{"compound": "the reaction Mo((CH3)3CN)2(N(CH3)2)2* → Mo(CH3C(CH2)(CH3)N)((CH3)3CN)(N(CH3)2)2* + H* on Mo(110) precovered with 1.1 (CH3)3CN per nm²", "system": "1.75 nm² cell", "method": "harmonic transition-state theory on r²SCAN+rVV10//rev-vdW-DF2", "remark": "the same calculation in rev-vdW-DF2 missed its lab check on clean surfaces' barriers; an adsorbed state may be short-lived; may be too fast, as any rise to the separated fragments isn't counted", "log10 of the forward rate coefficient in s⁻¹ at 200 °C": 5.1, "log10 of the forward rate coefficient in s⁻¹ at 300 °C": 6.5, "log10 of the forward rate coefficient in s⁻¹ at 400 °C": 7.4}
{"compound": "fourth transition state in the aqueous cleavage of the Si-O bond of SiF3-OSi(CH3)3 (a cluster model of a silylated oxide or low-k film) by F⁻", "system": "3 further explicit waters, etchant at 1 mol/L, associative path; at this point: Si-O breaks", "method": "ωB97M-V/SMD//B3LYP-D4", "Si(central)–O(leaving) Wiberg index": 0.06, "intrinsic atomic orbital (IAO) charge on the Si center [e]": 2.03, "partial charge on the leaving oxygen from intrinsic atomic orbital analysis [e]": -0.90}
{"compound": "yttrium sulfide (Y5S7)", "space_group": "C2/m", "system": "r2SCAN-optimized geometry with lattice parameters b < c < a", "method": "r²SCAN+SOC + Boltzmann transport with a constant mean free path", "remark": "the same calculation in r2SCAN missed its lab check; so anisotropic that a polycrystal's value can lie far from the mean", "effective carrier density derived from the magnitude of the averaged Hall coefficient at 295 K [×10²² cm⁻³]": 1.69, "Hall mobility at 295 K normalized to a 1 nm mean free path [cm2/V·s]": 0.575}
{"compound": "InGaZnO4 (amorphous, quench rate = 3 K/ps)", "system": "O atom (bonded to 1 In and 2 Ga; 2.78 Å from the defect) at an O vacancy holding two H (charge 0; as two H on metals; the missing O was bonded to 2 In and 1 Zn; nearest metals In at 2.0 Å, In at 2.1 Å, Zn at 2.2 Å, Ga at 2.9 Å and Zn at 3.3 Å)", "method": "DFT-r2SCAN", "remark": "such values missed their lab check; a learned potential made the glass", "¹⁷O quadrupolar coupling constant C_Q [MHz]": 5.28, "quadrupolar asymmetry": 0.36}
{"compound": "a 4-atom Ti cluster on bare Si(100), with buckled dimers (p(2×2))", "system": "unreacted with the surface", "method": "HSE06+D3(BJ)//r²SCAN+rVV10", "remark": "the same calculation in r2SCAN+rVV10 missed its lab check; may include a change of the surface itself; an atom lies within the surface; a much lower form may have been missed; the program warned about an electronic state; the flat form isn't level", "energy of the heaped or upright form less the flat-lying form [eV]": 1.07}
{"compound": "amorphous Al2O3 with 7.2 OH/nm²", "system": "full inhibitor layer of butylsilane (bound by SiH3(nBu) + H* → SiC4H11* + H2), 2.7 molecules per nm² in a 1.11 nm² surface cell", "method": "r²SCAN+rVV10", "remark": "one patch of a glass that a learned potential made; sensitive to the site; the slab has a lower form", "mean silicon-oxygen bond length to the surface [Å]": 1.62, "mean net Bader charge of the largest adsorbed fragment per molecule [e]": 0.83, "change in surface dipole moment per simulation cell from the uninhibited surface (positive when its positive end faces outward) [e Å]": -0.11}
{"compound": "Cu", "space_group": "Fm-3m", "system": "uniaxial tension along [111] superimposed on a constant hydrostatic pressure of 4 GPa, other stress components relaxed, stress and strain relative to the hydrostatic state", "method": "RPBE", "remark": "not checked against measurements; in r2SCAN an instability sets in before the peak", "ideal tensile strength (first maximum of the true stress) [GPa]": 22.5, "critical engineering strain εc at peak tensile stress [%]": 25}
{"compound": "gas-phase dissociative ionization e⁻ + CoCp(C2H4)2 → Co(C2H4)2 + Cp⁺ + 2 e⁻", "method": "PBE0-D3(BJ)//ωB97X-D3(BJ)", "remark": "not checked against measurements; the double hybrid and the other functionals disagree", "thermochemical onset at 0 K [eV]": 10.89}